Computed values

gaseous Hguan, name: N,N'-diisopropyl-N'',N''-dimethylguanidine
functional: B2GP-PLYP-D3(BJ)//ωB97X-D3(BJ)
vertical ionization energy: 7.99 eV
adiabatic ionization energy: 7.14 eV

gaseous Ti(NMe2)4(C2H4)
functional: PBE0-D3(BJ)
dipole moment: 0.25 D
HOMO energy: -5.78 eV
calculated HOMO-LUMO gap: 5.32 eV
zero-point energy: 993.8 kJ/mol
standard entropy at 298 K: 701 J/(mol K)
harmonic wavenumber of the strongest infrared band: 2968 cm-1

dissociation of adsorbed SiOCH3 into adsorbed CH3O and an adsorbed Si atom on Si-terminated NbSi2(10-12)
functional: rev-vdW-DF2
remark: not checked against measurements
reaction energy (each species adsorbed separately): -0.10 eV

sapphire (Al2O3), H in an interstitial position complexed with C at the O position, charge 0, spin 1/2, about C1 symmetry, nucleus: C with 1 H at 1.09 Å and 4 Al at 1.96 to 2.08 Å, part of the defect and with the most spin
functional: HSE
isotropic ¹³C hyperfine coupling a: 49.5 MHz
axial ¹³C hyperfine coupling b (A∥ = a + 2b): 67.4 MHz
net spin on the atom (in its Voronoi cell): 0.656 electrons
net s spin on the atom (in its PAW sphere): 0.020 electrons
net p spin on the atom (in its PAW sphere): 0.373 electrons

Si-terminated NiSi2(111) slab with Ru substituted at one Si site 1.4 Å below the surface
functional: r2SCAN+rVV10 on rescaled rev-vdW-DF2 geometries
remark: the same calculation in rev-vdW-DF2 missed its lab check on pure metals
substitution energy (Ru taken from solid Ru, Si returned to solid Si): 0.84 eV
segregation energy (from the like site 4.6 Å deep, negative if this site is favored): 0.57 eV

Pca2_1 HfO2 (101) slab in vacuum (8 cation layers), polar c axis, coverage of 1 H2O per 36 Å² on each face
functional: one-shot HSE06 on r2SCAN+rVV10 orbitals and geometries
remark: not checked against measurements; it may have no barrier to the lower form; sensitive to the arrangement of H; only metastable; the k-mesh can miss a band edge
ionisation energy (polarization's positive face): 5.63 eV
ionisation energy (polarization's negative face): 7.90 eV
electron affinity (polarization's positive face): 1.26 eV
electron affinity (polarization's negative face): 3.53 eV
calculated band gap (counting any surface states): 4.37 eV

ZrF4(100) in the β phase, reaction Zr(OiPr)2* + F* + iPrOH(g) → Zr(OiPr)3* + HF(g) at a top Zr atom (originally bonded to 6 F), 1.54 nm² surface cell
functional: rev-vdW-DF2//r2SCAN+rVV10
remark: not checked against measurements; a state may be metastable
reaction energy of the ligand's uptake: 0.70 eV

Cu2O [Pn-3m], interstitial Al
functional: HSE
remark: this charge state isn't settled
distance from the Al atom to its nearest neighbour, O (charge +3): 1.81 Å
distance from the Al atom to its nearest neighbour, O (charge +1): 1.76 Å

6-atom silver cluster supported on bare β-Mo2N(001), minimum-energy configuration found, non-reacted with the surface
functional: RPBE
remark: the same calculation in r2SCAN+rVV10 missed its lab check; a cluster changed between flat and heaped in this method
binding energy per atom against isolated adatoms (positive if bound): 0.00 eV
energy to detach one atom as an isolated adatom: -0.44 eV
energy per atom relative to the bulk metal: 0.06 eV
binding energy per atom against free atoms (positive if bound): 1.96 eV
energy to split into adsorbed clusters of 3 and 3 atoms: 0.59 eV

clean Ru(0001) surface, C atom (bonded to H and 2 C, and to 3 Ru of the surface; one of 2 alike) of intact adsorbed MgCp2, surface concentration Γ = 0.99 nm⁻²
functional: r2SCAN+rVV10
remark: partly dissociated, with a bond stretched by over 18%
bond length C-H: 1.14 Å
shortest bond length C-C: 1.45 Å
longest bond length C-C: 1.46 Å
shortest bond length C-Ru (to the surface): 2.31 Å
longest bond length C-Ru (to the surface): 2.57 Å
height above the adsorbate-free surface's top heavy atom: 1.9 Å

two-atom system of uncharged Cu and Ge in free space, energies in the center-of-mass system, classical scattering by the repulsive branch of the lowest state identified
functional: scalar-relativistic MP2
remark: not checked against measurements
momentum-transfer cross section (at 100 eV): 3.56 Å²
momentum-transfer cross section (at 300 eV): 2.30 Å²
momentum-transfer cross section (at 1000 eV): 1.25 Å²

hexagonal Mg3In [P63/mmc], r2SCAN-optimized geometry
functional: GGA-PBEsol
product ρλ of resistivity and mean free path (constant mean free path, along a): 10.4 ×10⁻¹⁶ Ω m²
product ρλ of resistivity and mean free path (constant mean free path, along c): 9.60 ×10⁻¹⁶ Ω m²
product ρλ of resistivity and mean free path (constant mean free path, from the conductivity's mean over directions): 10.1 ×10⁻¹⁶ Ω m²